Simulation summary

- Cd$_2$Zn$_2$Se$_3$Te (Pm), $\mathrm{Tl_{Cd}}$ (next to 4 Se), Tl doping level: 12.5%: HSE06 calculated gap between the highest occupied and lowest unoccupied levels 0.206 eV, net spin magnetization integrated over the cell 1 μ_B, maximum local spin moment 0.199 μ_B
- Ga$_3$Al$_3$P$_4$As$_2$ (Cm), $\mathrm{V_{Al}}^{0}$ (next to 4 P), cell size N$_{atoms}$ = 36: optB88-vdW calculated gap between the highest occupied and lowest unoccupied levels 0.000 eV
- hexagonal ZIS (P$\bar{3}$m1), $\mathrm{Hg_{In}}$ (6-fold site), 1 in every 12 substituted: HSE06+D3(BJ) calculated gap between the highest occupied and lowest unoccupied levels 0.000 eV, maximum local spin moment 0.176 μ_B
- SrCaCu2F8 (I-4), In substituting for Cu (site 2 of 2), 1 in 8: HSE06 calculated gap between the highest occupied and lowest unoccupied levels 1.774 eV, net spin magnetization integrated over the cell 6 μ_B, maximum local spin moment 0.837 μ_B
- stannite Cu$_2$CdSnTe$_4$, $\mathrm{Ga_{Cd}}$, 1 in every 4 substituted: r2SCAN calculated gap between the highest occupied and lowest unoccupied levels 0.000 eV
- Ga$_5$Al$_2$Sb$_7$ (R3m), $\mathrm{Al_{Sb}}^{0}$ (site 6 of 7), cell size N$_{atoms}$ = 42: r2SCAN calculated gap between the highest occupied and lowest unoccupied levels 0.000 eV, calculated widest gap in the density of states around E$_F$ 0.294 eV
- Ge2Bi2Se5, Br substituting for Se (next to 3 Bi) in a sheet, 5% Br: HSE06 calculated gap between the highest occupied and lowest unoccupied levels 0.000 eV
- Sn$_3$Ge$_4$ (Cm), $\mathrm{V_{Ge}}^{0}$ (site 4 of 8), cell size N$_{atoms}$ = 42: r2SCAN calculated gap between the highest occupied and lowest unoccupied levels 0.000 eV
- ZnTa2O6 (P42/mnm), Re substituting for Ta, 1 in 8: DD-RSH-CAM calculated gap between the highest occupied and lowest unoccupied levels 2.457 eV, net spin magnetization integrated over the cell 2 μ_B, maximum local spin moment 1.182 μ_B
- Sn2Te2Se, sheet: PBEsol calculated gap between the highest occupied and lowest unoccupied levels 0.000 eV
- Mn$_3$Sn$_2$S$_2$ (R$\bar{3}$m), $\mathrm{V_{S}}^{0}$, cell size N$_{atoms}$ = 28: r2SCAN (remark: doubtful: the moment doesn't fit the electron count, so bands are partly filled on this k-mesh) calculated gap between the highest occupied and lowest unoccupied levels 0.000 eV
- magnesium orthosilicate (P$\bar{3}$m1), $\mathrm{Pt_{Mg}}$ (site 2 of 2), 1 in every 12 substituted: PBEsol calculated gap between the highest occupied and lowest unoccupied levels 0.902 eV
- CuGa2AsSe2 (I-4m2), Cl substituting for Se, 1 in 10: PBEsol calculated gap between the highest occupied and lowest unoccupied levels 0.000 eV
- Zn2MnPN4 (Fmm2), Sn substituting for P, 1 in 4: PBEsol calculated gap between the highest occupied and lowest unoccupied levels 0.000 eV
- barium disilicide (P4$_3$32), $\mathrm{S_{Si}}$, 1 in every 32 substituted: HSE06 (remark: doubtful) calculated gap between the highest occupied and lowest unoccupied levels 0.189 eV
- rutile NiF2 (P42/mnm), Cu substituting for Ni, 1 in 8: HSE06 calculated gap between the highest occupied and lowest unoccupied levels 3.892 eV, net spin magnetization integrated over the cell 1 μ_B, maximum local spin moment 1.792 μ_B
- Mg$_2$Zn$_3$S$_4$Se (Cm), $\mathrm{V_{Zn}}^{0}$ (next to 3 S and 1 Se), cell size N$_{atoms}$ = 30: DD-r2SCANH (remark: doubtful: the moment doesn't fit the electron count, so bands are partly filled on this k-mesh) calculated gap between the highest occupied and lowest unoccupied levels 0.000 eV, net spin magnetization integrated over the cell 1 μ_B, maximum local spin moment 0.381 μ_B
- Al$_3$B$_3$As$_4$Sb$_2$ (P3m1), $\mathrm{P_{As}}$ (site 2 of 4), 1 in every 12 substituted: SG4 calculated gap between the highest occupied and lowest unoccupied levels 0.000 eV
- selenium monosulfide (P2$_1$2$_1$2$_1$), $\mathrm{Sb_{Se}}$ (site 2 of 2), 1 in every 16 substituted: LDA calculated gap between the highest occupied and lowest unoccupied levels 0.239 eV
- In$_3$Al$_3$PAs$_5$ (Pm), $\mathrm{Si_{As}}$ (site 3 of 5), 1 in every 10 substituted: r2SCANh calculated gap between the highest occupied and lowest unoccupied levels 0.000 eV
- As4S3Te3, Bi substituting for Te (6-fold site) in a sheet, 1 in 6: PBEsol calculated gap between the highest occupied and lowest unoccupied levels 0.000 eV
- InAl$_6$Sb$_7$ (R3m), $\mathrm{V_{Al}}^{0}$ (site 6 of 6), cell size N$_{atoms}$ = 42: DD-PBE0 calculated gap between the highest occupied and lowest unoccupied levels 0.000 eV
- CuCo2As2O8 (P-1), Ge substituting for As, 1 in 8: HSEsol calculated gap between the highest occupied and lowest unoccupied levels 0.997 eV, net spin magnetization integrated over the cell 29 μ_B, maximum local spin moment 3.068 μ_B
- Ba6SSe5 (C2/m), P substituting for Se (site 2 of 3), 1 in 15: HSE06 calculated gap between the highest occupied and lowest unoccupied levels 1.175 eV, net spin magnetization integrated over the cell 1 μ_B, maximum local spin moment 0.716 μ_B
- CaGe$_2$O$_5$ (Pbam), $\mathrm{B_{Ge}}$ (5-fold site), 1 in every 8 substituted: PBE0 calculated gap between the highest occupied and lowest unoccupied levels 2.818 eV, net spin magnetization integrated over the cell 1 μ_B, maximum local spin moment 0.460 μ_B
- ordered Ga$_{0.625}$Al$_{0.375}$Sb (Cm), $\mathrm{Si_{Al}}$ (site 2 of 3), 1 in every 6 substituted: WC calculated gap between the highest occupied and lowest unoccupied levels 0.000 eV
- ordered Si$_{0.5}$Ge$_{0.5}$ (Imm2), $\mathrm{V_{Si}}^{0}$ (site 3 of 5), cell size N$_{atoms}$ = 32: PBEsol calculated gap between the highest occupied and lowest unoccupied levels 0.000 eV
- GaAl$_5$As$_4$Sb$_2$ (P3m1), $\mathrm{Pb_{Al}}$ (site 2 of 5), 1 in every 20 substituted: LDA calculated gap between the highest occupied and lowest unoccupied levels 0.000 eV
- hexagonal potassium bismuthide (P6$_3$/mmc): LDA calculated gap between the highest occupied and lowest unoccupied levels 0.031 eV
- ordered Si$_{0.5}$Sn$_{0.5}$ (P3m1), $\mathrm{V_{Sn}}^{0}$ (site 4 of 4), cell size N$_{atoms}$ = 32: HSE06 calculated gap between the highest occupied and lowest unoccupied levels 0.000 eV
- Bi$_2$Sb$_4$SeTe$_8$ (P3m1), $\mathrm{V_{Bi}}^{0}$ (site 1 of 2), cell size N$_{atoms}$ = 45: r2SCAN+D3(BJ) calculated gap between the highest occupied and lowest unoccupied levels 0.000 eV, calculated widest gap in the density of states around E$_F$ 0.202 eV
- ordered Ga$_{0.25}$Al$_{0.75}$Sb (Amm2), $\mathrm{Sb_{i}}^{0}$, cell size N$_{atoms}$ = 32: PBEsol calculated gap between the highest occupied and lowest unoccupied levels 0.000 eV